Simulation summary

RPBE//rev-vdW-DF2 gives CN* → C* + N* on O-precovered Mo(110) (10.7 O atoms/nm²) (surface cell area 1.12 nm²) (remark: the layer rearranges into a higher form than its reference, and a lower one may exist; the layer has a lower arrangement that the search missed; the barrier may be far too high, as the path may not begin at the reactant's lowest pose; the surface itself rearranges) a reverse reaction barrier with respect to separately adsorbed products of 2.40 eV.

rev-vdW-DF2 gives the surface reaction *HCl → *Cl + *H on the Rh(111) surface already carrying 4.0 chlorine atoms per nm² (surface cell area 1.01 nm²) (remark: this method missed its lab check on clean surfaces' barriers; the saddle is mainly another motion than the bond's breaking) a reverse reaction barrier with respect to separately adsorbed products of 1.02 eV.

rev-vdW-DF2 predicts that bond cleavage in Si2H6* to yield SiH3SiH2* and H* on Ru(0001) with an acetylacetonate adlayer of 1.9 ligands nm⁻² (1.59 nm² cell, acac: acetylacetonate) (remark: this method missed its lab check on clean surfaces' barriers; an adsorbate has partly split; an adsorbed state may be short-lived) has a reverse reaction barrier with respect to separately adsorbed products of 0.12 eV.

rev-vdW-DF2 gives the dissociation of adsorbed SiClF into adsorbed SiCl and F on the Si-terminated (111) surface of C54-phase TiSi2 with 17.6 preadsorbed Si atoms per nm² (surface cell area 1.36 nm²) (remark: this method missed its lab check on clean surfaces' barriers; the surface itself rearranges; the layer rearranges into a lower form than its reference; an adsorbed state may be short-lived; the layer has a lower arrangement that the search missed; the search may have missed a lower arrangement of the layer) a reverse reaction barrier with respect to separately adsorbed products of 0.84 eV.